Compound & Symmetry & System & Functional & Remark & Result \\
\hline
tellurobismuthite (Bi$_2$Te$_3$) & - & tellurium-site nitrogen (N$_\text{Te}$), 6c site, 3 Bi and 2 Te neighbors at an average distance of 3.36 Å & r2SCAN+rVV10 & - & Bader charge of the N atom (defect charge -1) -1.33 e \\
Cu & Fm$\bar{3}$m & ordered alloy formed by replacing 1 out of every 16 Cu atoms with Pd, Cu$_{15}$Pd (neutral, Im-3m), loaded in tension along [110] with the transverse and shear stresses relaxed & r2SCAN meta-GGA & - & transverse strain (along [001], at 1% tensile strain) -0.8 %; transverse strain (along [001], at 2.5% tensile strain) -2.1 %; transverse strain (along [001], at 5% tensile strain) -4.3 %; transverse strain (along [001], at 6.2% tensile strain) -5.6 %; transverse strain (along [001], at 7.5% tensile strain) -6.9 %; transverse strain (along [001], at 8.8% tensile strain) -8.2 % \\
amorphous Ga-Zn oxide (Ga:Zn = 5:1) & - & O atom (bonded to 2 Ga and 2 Zn; 3.53 Å from the defect) at interstitial H (charge -1; as a hydroxyl; nearest metals Zn at 2.5 Å, Ga at 2.5 Å, Ga at 2.6 Å, Ga at 2.6 Å and Ga at 2.8 Å) & r2SCAN meta-GGA & not checked against measurements; a learned potential made the glass; metals trap two of the electrons; without the cell's charged background, about 0.2 eV higher per unit of positive charge; with the core hole its sign may differ & initial-state O 1s binding-energy shift (relative to its element's mean in the defect-free film) -0.34 eV; initial-state O 1s binding-energy shift (relative to the same atom without the defect) -0.54 eV \\
the fourth transition state in the aqueous cleavage of the Hf-O bond of Hf(OH)3-OZr(OH)3 (a cluster model of doped or mixed HfO2) by H2O2 (keeping its O-O bond) & - & 3 further explicit waters, etchant at 1 mol/L, a path on which the metal first binds the new group; at this point: Hf-O breaks and H transfer & ωB97M-V/SMD//B3LYP-D4 & - & Hf-O Wiberg bond order (bond to the leaving group) 0.09; intrinsic atomic orbital charge on the central Hf 1.70 e; intrinsic atomic orbital charge on the leaving O -0.82 e \\